Computed values

dried amorphous SiO2 with 1.4 × 10¹⁴ free OH/cm² and strained, exposed surface Si, reaction aniline → NHPh* + H* (by N-H scission, opening one of the surface's Si-O bonds), A = 1.45 nm² per cell
functional: HSE06-D3(BJ)//r2SCAN+rVV10
remark: r2SCAN+rVV10 missed its lab check on barriers; one patch of a glass that a learned potential made; the slab has a lower form
activation barrier from the adsorbed state: 0.68 eV
ETS − E(separated reactants): -1.17 eV